First-principles data

Formula  Symmetry  System  Theory  Remark  Net spin on the atom (in its Voronoi cell) [electrons]
diamond cubic Si  Fd-3m  Sb on Si's site next to interstitial N, charge +1, spin 1/2, about Cs symmetry, nucleus: Si with 1 N at 1.73 Å and 2 Si at 2.29 Å, with the most spin  DD-PBE0 on HSE06 geometries  sensitive to the k-mesh  0.372
4H-SiC  -  (C_i + B_Si) complex, 4H polytype, charge 0, spin 1/2, on the hexagonal site of Si, about Cs symmetry, nucleus: C with 1 C at 1.52 Å and 3 Si at 1.84 to 1.94 Å, 1.52 Å from the atom with the most spin  r2SCAN on HSE06 geometries  -  0.003